DFT results

We ran LAK on r2SCAN geometries on an In atom (neighbours O at 2.05, 2.10 and 2.18 Å; H at 1.70 Å; nearest metal Zn at 2.99 Å; 1.7 Å from the defect) at an O vacancy holding two H (charge 0; as two H on metals; the missing O was bonded to 2 In and 1 Ga; nearest metals Ga at 1.9 Å, In at 2.3 Å, In at 2.3 Å, In at 3.5 Å and Zn at 4.0 Å) in low-density amorphous InGaZnO4 (4.75 g/cm³) (remark: such values missed their lab check, which had only other elements; a learned potential made the glass) and found that its C_Q (e²qQ/h) of ¹¹⁵In is -467 MHz and its quadrupolar asymmetry parameter ηQ is 0.08.